| crystal | space group | method | remark | energy relative to the composition-weighted average of MgHg₂Te₃ and MgHg₂Se₃ in their Imm2 forms [meV per atom] |
|---|---|---|---|---|
| Mg₂Hg₄Te₃Se₃ | P1, No. 1 | LAK | doubtful: it includes the strain energy of another functional's geometry | 23.16 |